compound	space group	method	result
PdCoFe2N	P4/mmm, tetragonal	r²SCAN	Re ε_r at 633 nm wavelength 2.9; ε_2 at 633 nm 17
Sn3InAu4Ba2	P-4m2, tetragonal	r²SCAN	ε_2 at 0.5 eV excluding the intraband (Drude) term 40; ε_2 at 0.75 eV excluding the intraband (Drude) term 26; ε_2 at 1 eV excluding the intraband (Drude) term 22; ε_2 at 1.25 eV excluding the intraband (Drude) term 21; ε_2 at 1.5 eV excluding the intraband (Drude) term 21; ε_2 at 2 eV excluding the intraband (Drude) term 17
Bi4SnBa4	P4_2/nmc, tetragonal	r2SCAN+rVV10	theoretical energy band gap 0.00 eV
Ag5Ba6Ge	Immm, orthorhombic	r²SCAN	volume-specific absorption cross-section σ_abs/V of a small sphere in H₂O (400–700 nm) 23 μm²/μm³; volume-specific absorption cross-section σ_abs/V of a small sphere in H₂O (700–1350 nm) 11 μm²/μm³
α-EuB3O6	-	r²SCAN	magnetic moment 0.60 μB per atom
Sr3Na4As4	Immm, orthorhombic	r2SCAN+rVV10	electron effective mass for density of states calculations 1.3 m_e; effective density of states for electrons at T = 300 K 3.7e+19 cm^-3; E_CB2 − E_CB1 1.45 eV; hole mass 0.50 m_e; hole DOS mass m_dh 0.66 m_e; effective density of states in the valence band at 300 K 1.3e+19 cm^-3
PaLi2Cs2S4	C2/m, monoclinic	HSE06	theoretical direct band gap 2.08 eV
Ba2CsCl5	P2_1/c, monoclinic	r2SCAN+rVV10	energy above the ground-state hull 1 meV per atom; energy of cohesion 4.33 eV atom⁻¹; crystallographic density D_x 3.78 g/cm³